Computed values

Crystal  Symmetry  System  Theory  Result
ordered Rb2Te0.5S0.5Se2  Cm, No. 8  (100) in-plane biaxial strain of +0.8%  MACE-MPA-0 (machine-learned potential)  energy relative to the unstrained cell 0.292 meV/atom; mean in-plane stress, positive in tension 0.153 GPa
orthorhombic Cr2B  -  +1.5% uniaxial strain parallel to [100]  r2SCAN meta-GGA  energy relative to the unstrained cell 3.225 meV/atom; uniaxial stress, positive in tension 7.563 GPa
C4H4GaI3N2  P-1  -1.6% biaxial strain in the (001) plane  r2SCAN+D3(BJ)  energy relative to the unstrained cell 0.523 meV/atom; mean in-plane stress, positive in tension -0.284 GPa
Ni5Cu  P-6m2  -0.75% biaxial strain in the (0001) plane  SevenNet-l3i5 (machine-learned potential)  energy relative to the unstrained cell 1.403 meV/atom; mean in-plane stress, positive in tension -2.779 GPa
Nb2MoO8  Cmm2, No. 35  -3.6% strain along [010], no Poisson relaxation  PET-MAD-S 1.6 (machine-learned potential)  energy relative to the unstrained cell 18.66 meV/atom; uniaxial stress, positive in tension -12.12 GPa
ordered Cd0.625Hg0.375Se0.75Te0.25  R3m, No. 160  +1.5% uniaxial strain parallel to [1-100]  Stillinger-Weber (force field)  energy relative to the unstrained cell 1.230 meV/atom; uniaxial stress, positive in tension 0.906 GPa
PtNi7  P-6m2, No. 187  +2.4% (0001) biaxial strain, out-of-plane dimension fixed  SevenNet-l3i5 (machine-learned potential)  energy relative to the unstrained cell 17.80 meV/atom; mean in-plane stress, positive in tension 9.575 GPa
SrTlO6I  P312, No. 149  -2% uniaxial strain parallel to [1-100]  r2SCAN meta-GGA  energy relative to the unstrained cell 1.995 meV/atom; uniaxial stress, positive in tension -2.040 GPa
In3S4  Cmmm, No. 65  -3% uniaxial strain parallel to [010]  PET-MAD-S 1.6 (machine-learned potential)  energy relative to the unstrained cell 7.447 meV/atom; uniaxial stress, positive in tension -3.633 GPa
ordered Cd0.6Zn0.4Se0.4Te0.6  R3m, No. 160  +6.75% [1-100]/[0001] shear strain  MACE-MPA-0+D3(BJ) (machine-learned potential)  energy relative to the unstrained cell 4.779 meV/atom; shear stress 0.736 GPa
In2Al2STe3  P3m1  -1% biaxial strain in the (0001) plane  MACE-MPA-0+D3(BJ) (machine-learned potential)  energy relative to the unstrained cell 1.389 meV/atom; mean in-plane stress, positive in tension -0.731 GPa
La9Co2NiBi3  P-3m1, No. 164  -1.2% uniaxial strain parallel to [1-100]  DFT (PBEsol)  energy relative to the unstrained cell 0.753 meV/atom; uniaxial stress, positive in tension -0.670 GPa